First-principles data

Within optB88-vdW//rev-vdW-DF2, C2H6* on Ir(111) (remark: the same calculation in rev-vdW-DF2 missed its lab check) is found to have an adsorbate binding energy (negative = attractive) of -0.32 eV and an energy of formation from CH4(g) and H2(g) of 0.39 eV.